Simulation summary

r2SCAN+rVV10 run on Hf0.5Zr0.5O2 (polar orthorhombic Pca2₁) doped with Y on 6.25% of the cation sublattice and charge-balanced by vacancies on 1.56% of O sites, coherent with the (111) plane of the polar phase at -1% biaxial strain, in its own most stable orientation, one SQS supercell (Hf15Zr15Y2O63) finished: average Bader charge of Y = 2.23 e, average Bader charge of Hf = 2.73 e, average Bader charge of Zr = 2.69 e, average Bader charge of O = -1.36 e